[r²SCAN] GaAlPSb (Pmm2, orthorhombic), +1% biaxial strain in the (010) plane: energy relative to the unstrained cell = 2.140 meV/atom, mean in-plane stress, positive in tension = 1.432 GPa
[mBEEF] MgTe (R3m, rhombohedral), -0.5% biaxial strain in the (0001) plane: energy relative to the unstrained cell = 0.390 meV/atom, mean in-plane stress, positive in tension = -0.364 GPa
[LDA] half-Heusler TaFeSb, +2.4% biaxial strain in the (111) plane, other dimensions held: energy relative to the unstrained cell = 25.31 meV/atom, mean in-plane stress, positive in tension = 9.850 GPa
[PBEsol+D3(BJ)] antifluorite Mg2Si, -2% biaxial strain in the (111) plane: energy relative to the unstrained cell = 7.989 meV/atom, mean in-plane stress, positive in tension = -3.198 GPa
[r2SCAN-L] ZrSi2C3 (Imm2, orthorhombic), -1.2% biaxial strain in the (100) plane: energy relative to the unstrained cell = 5.315 meV/atom, mean in-plane stress, positive in tension = -5.650 GPa
[GGA-PBEsol] ZnMg3S3Se (R3m), +1.5% biaxial strain in the (11-20) plane: energy relative to the unstrained cell = 3.108 meV/atom, mean in-plane stress, positive in tension = 1.478 GPa
[r²SCAN] KNaTa2O6 (Fm-3m, cubic), -1.5% biaxial strain in the (001) plane: energy relative to the unstrained cell = 10.19 meV/atom, mean in-plane stress, positive in tension = -8.647 GPa
[SevenNet-l3i5 (machine-learned potential)] Nb6Cr (C2/m, monoclinic), -0.5% uniaxial strain along [100]: energy relative to the unstrained cell = 0.096 meV/atom, uniaxial stress, positive in tension = -0.334 GPa
[GGA-PBEsol] Mg2SiO4 (P-3m1, trigonal), +3.6% uniaxial strain along [11-20]: energy relative to the unstrained cell = 5.095 meV/atom, uniaxial stress, positive in tension = 4.165 GPa
[r²SCAN] AgZnPO4 (I-4), +1.6% biaxial strain in the (001) plane, other dimensions held: energy relative to the unstrained cell = 3.836 meV/atom, mean in-plane stress, positive in tension = 2.624 GPa
[GGA-PBEsol] ZrMo2O8 (C2/c), -2.25% uniaxial strain along [001]: energy relative to the unstrained cell = 3.159 meV/atom, uniaxial stress, positive in tension = -3.498 GPa
[rev-vdW-DF2] NaLuS2 (R-3m, rhombohedral), +1.5% biaxial strain in the (0001) plane: energy relative to the unstrained cell = 3.872 meV/atom, mean in-plane stress, positive in tension = 1.884 GPa